First-principles data

amorphous zirconium scandium oxide (Zr0.65Sc0.35O1.825) / r²SCAN (remark: a learned potential made the glass) / DC dielectric constant 23.5
amorphous silicon niobium titanium oxide (Si0.5Nb0.34Ti0.16O2.17) / r²SCAN (remark: a learned potential made the glass) / DC dielectric constant 9.90
amorphous Se-Ge-Sn (29 at.% Ge and 14 at.% Sn, balance Se) / r²SCAN (remark: a learned potential made the glass) / DC dielectric constant 21.0
amorphous aluminum hafnium silicon oxide (Al0.36Hf0.36Si0.28O1.82) / r²SCAN (remark: a learned potential made the glass) / DC dielectric constant 9.81
amorphous Se-Te-Ge-Sb (20 at.% Te, 13 at.% Ge and 8 at.% Sb, balance Se) / r²SCAN (remark: a learned potential made the glass) / DC dielectric constant 17.9
amorphous aluminum silicon lanthanum sodium oxide (Al0.3Si0.26La0.22Na0.22O1.41) / r²SCAN (remark: a learned potential made the glass) / DC dielectric constant 10.1
amorphous In38Ga33Zn29 oxide / r²SCAN (remark: a learned potential made the glass) / DC dielectric constant 14.9
amorphous Al42Si30B28 oxide / r²SCAN (remark: a learned potential made the glass) / DC dielectric constant 5.61
amorphous hafnium yttrium niobium zirconium oxide (Hf0.58Y0.2Nb0.16Zr0.06O1.98) / r²SCAN (remark: a learned potential made the glass) / DC dielectric constant 22.0
amorphous indium zinc germanium tin oxide (In0.43Zn0.3Ge0.14Sn0.13O1.485) / r²SCAN (remark: a learned potential made the glass) / DC dielectric constant 13.6
amorphous Se-Ge-Te (17 at.% Ge and 11 at.% Te, balance Se) / r²SCAN (remark: a learned potential made the glass) / DC dielectric constant 10.2
amorphous silicon calcium phosphorus oxide (Si0.52Ca0.29P0.19O1.805) / r²SCAN (remark: a learned potential made the glass) / DC dielectric constant 6.85